Calculated properties

Task: estimate the DFT (LDA) result for NaAgMgSiTe₄ (I4̄).
Answer: m_h* (harmonic average over directions) 0.608 m_e

Task: estimate the DFT-PBEsol result for Rb₂AuLiSe₂ (C2/m).
Answer: m_h* (harmonic average over directions) 1.160 m_e, G_VRH 7.00 GPa, VRH-averaged elastic modulus E 18.07 GPa, ν_H 0.291 and longitudinal sound velocity v_l (polycrystalline) 2.339 km/s

Task: estimate the DFT (r2SCAN) result for Ga₂Al₃As₄P (R3m).
Answer: m_h* (harmonic average over directions) 0.227 m_e

Q: What does r²SCAN+D3(BJ)-ATM give for caesium tellurate (I4̄2m) (remark: doubtful)?
A: The m_h* (harmonic average over directions) is 7.566 m_e.

Q: What does DFT-PBEsol give for Hg₂InAlI₄ (P1)?
A: The m_h* (harmonic average over directions) is 0.428 m_e.

Task: estimate the r²SCAN+SOC result for CdAgGaSe₂S (P1) (remark: doubtful).
Answer: m_h* (harmonic average over directions) 0.928 m_e

Q: What does rVV10 give for Ga2Te2S3 (C2/m)?
A: The m_h* (harmonic average over directions) is 0.214 m_e, the G_VRH is 11.95 GPa, the VRH-averaged elastic modulus E is 30.78 GPa, the ω_max(Γ) of the simulation cell is 305.3 cm-1 and the ν_H is 0.289.

Task: estimate the DFT (r2SCAN) result for TiSnPtS₆ (P3m1).
Answer: m_h* (harmonic average over directions) 1.456 m_e

Q: What does rev-vdW-DF2 give for Pb₄CdSe₂Te₃ (R3m)?
A: The m_h* (harmonic average over directions) is 0.245 m_e.

Task: estimate the BEEF-vdW result for Ag₂AlGaS₂Te₂ (P1).
Answer: m_h* (harmonic average over directions) 0.305 m_e and ΔH_mix relative to AgAlSTe (Cc) and AgGaSTe (Cc) 0.764 meV/atom

Q: What does vdW-DF-C09 give for In₃Al₄Sb₇ (R3m)?
A: The m_h* (harmonic average over directions) is 0.096 m_e.

Q: What does optB88-vdW give for Lu₃AlC₂F₄ (Cm) (remark: doubtful)?
A: The m_h* (harmonic average over directions) is 0.999 m_e.